Computed values

DFT (r2SCAN) predicts that MgZnMo3N5 (Pmm2) (no spin) has a calculated VBM–CBM gap of 0.00 eV.
DFT (r2SCAN) gives ScNbGaC (P-6m2) a frequency shift per unit pressure of the highest Gamma-point phonon of 4.28 cm⁻¹ per GPa, a Grüneisen constant of the highest-wavenumber vibration at the Brillouin zone centre of 0.98, a pressure coefficient of the highest-frequency Raman mode of 4.28 cm⁻¹ per GPa, a lowest mode Grüneisen parameter among Γ-point phonons above 50 cm⁻¹ of 0.96, a bulk modulus under hydrostatic pressure of 139 GPa and a maximum zone-center phonon frequency without the nonanalytic correction of 604 1/cm.
r2SCAN+rVV10 gives CdCl2 (R-3m) (remark: without LO-TO splitting) a top zone-centre optical mode of 233 1/cm.
r2SCAN+rVV10 gives Ba3CTe (P4/mbm) a net magnetization of 0.00 Bohr magnetons per atom.
r2SCAN+rVV10, averaged at 300 K predicts that Tl2PdSiS4 (I4/mcm) has an avg. m_h* of 0.546 m0.
hybrid DFT (HSE06) predicts that Li2CuVO4 (I-42m) has a calculated smallest direct band-gap energy E_g,dir of 2.54 eV.
DFT (r2SCAN) predicts that ordered K0.2Na0.8Cl (I4/m) has a theoretical density of 2.13 g/cc, a ΔE vs. competing phases of 23 meV atom⁻¹ and a cohesive energy of 3.27 eV/atom.
hybrid DFT (HSE06) gives KCa2ScO4 (Cmmm) a calculated VBM–CBM gap of 5.06 eV.